Computed values

* gas-phase dissociation Hf(OMe)4(NHMe2)⁺ (in loosely held pieces) → Hf(OMe)4 + HNMe2⁺: ωB97M-V//ωB97X-D3(BJ) (remark: not checked against measurements; DFT may falsely share the charge between the ion's pieces) dissociation energy at 0 K 1.12 eV